DFT results

compound, space group, theory, result
RbI2Br4, Fddd, r2SCAN+rVV10, mean Bader basin volume V_Bader of Rb 29.2 Å3; mean Bader basin volume V_Bader of I 40.9 Å3; mean Bader basin volume V_Bader of Br 39.1 Å3
Sr4Ag3Bi8, P-4m2, r2SCAN+rVV10, worst-axis resistivity scaling figure of merit ρ0 × λ 48.7 ×10⁻¹⁶ Ω m²
MnRhPdPt, Pmmm, r2SCAN, D(EF) 0.84 per eV per atom
ScNi4Bi, F-43m, r2SCAN, electron occupation of the 6p subshell per bismuth atom 3.6; EF-referenced center of mass of the occupied Bi 6p partial DOS -4.52 eV
EuPbI4, "C2/m, no. 12", r2SCAN+rVV10, in-plane hole effective mass 19 m0; mh* (DOS) 14 m0; 300 K effective density of valence-band states NV 1.4e+21 cm^-3; valence-band separation Ev1 − Ev2 within the VBM spin channel 0.00 eV; absolute energy difference between the majority- and minority-spin VBMs 2.32 eV
PtYLiGe, "F-43m, no. 216", r2SCAN, ΔE(VB1–VB2) 0.25 eV
Cu3ScY2, "P4/mmm, no. 123", r2SCAN, nearest-neighbour Sc–Cu distance 2.80 Å; nearest-neighbour Y–Cu distance 2.98 Å
Cu13Mg3, "P4mm, no. 99", r2SCAN, hyperbolic bandwidth 0.00 eV; mean imaginary part of the interband dielectric function from 800 to 2500 nm 38
Cd4Al6O12Te, I-43m, r2SCAN, conduction-band effective mass 0.36 m0
Cu2AuSn4, R-3m, r2SCAN, nearest-neighbour Cu–Au distance 2.66 Å; nearest-neighbour Cu–Sn distance 2.68 Å
Cu3Li4RbF12, "Im-3, no. 204", r2SCAN, real permittivity ε′ at 633 nm 3.2; imaginary part of the relative permittivity at 633 nm 0.04
TiHf2C2, "C2/m, no. 12", r2SCAN, real permittivity ε′ at 633 nm 2.2; imaginary part of the relative permittivity at 633 nm 13
IrF3, "C2/m, no. 12", r2SCAN+rVV10, mh* (DOS) 10 m0; 300 K effective density of valence-band states NV 8.4e+20 cm^-3; ΔE(VB1–VB2) 0.22 eV
Gd2Cu2Tl, Cmmm, r2SCAN, D(EF) 0.69 per eV per atom
Zn3BaP3, "Pm-3n, no. 223", r2SCAN, theoretical band-gap energy 0.00 eV
FeKF3, "Cmmm, no. 65", r2SCAN+U, Vzz(K) -0.52 ×10²¹ V/m²; ηQ(K) 0.05; abs(CQ) for K 0.763 MHz; max. NQR freq. (K) 0.382 MHz; Vzz(Fe) 20.7 ×10²¹ V/m²; ηQ(Fe) 0.04